PtPd₆Au₂ (0 0 1) (space group C2/m), 15.8 Å thick film by r²SCAN -> surface energy per unit area 1.58 J/m^2
In₃Se₄ (1 1 0) (space group C2/m), 7.6 Å thick film by r2SCAN+SOC -> N(E) within ~0.2 eV of EF 0.301 states/eV per atom
CsKPdH4 (space group I-4m2), (100) surface, 6.1 Å film by PET-MAD-S 1.6 (machine-learned potential) -> surface energy per unit area 0.17 J/m^2
NiGaF₆ (space group R3̄) by PBEsol (remark: doubtful; without LO-TO splitting) -> ω_max(Γ) 603 cm-1
MgSiO₃ post-perovskite, Pt substituting for Si, 1-in-6 replacement by PBEsol -> calculated largest Eg near the Fermi energy 2.440 eV, calculated occupied-unoccupied gap 2.440 eV; vs experiment: undoped MgSiO3 (enstatite, Pbca): band gap = 8.8 eV (300 K, normal-incidence specular reflectance)
Ta₈CrCo₁₅ (space group R3̄m) by MGGAC -> N(E) within ~0.4 eV of EF 0.872 states/eV per atom, electron spin polarization in an energy window around EF 20.99 %
MgSc2MnO6 (space group R-3), Ca substituting for Mg, 1 in 4 by LDA -> net spin magnetisation per cell 12 μ_B, largest local spin magnetic moment μ_spin 2.880 μ_B
MgSc₄PtCu₂ (space group R3̄m) by r²SCAN -> N(E) within ~0.4 eV of EF 0.719 states/eV per atom